Computed values

When the reaction MoO2(acac)2 → C10H13MoO6* + H* (by C-H scission; MoO2(acac)2 = bis(acetylacetonato)dioxomolybdenum) at a full inhibitor layer of butanethiol (bound by BuSH → C4H9S* + ½ H2; 6.1 per nm²), less one molecule per cell, on bare W(110) (1.48 nm² cell) is calculated with r2SCAN+rVV10 (remark: an unconfirmed saddle; the reference layer relaxed to a lower form), the qB(reacting W, TS) from Bader charge analysis is 0.27 e, the qB(reacting C, TS) from Bader charge analysis is -0.27 e and the qB(reacting H, TS) from Bader charge analysis is -0.18 e.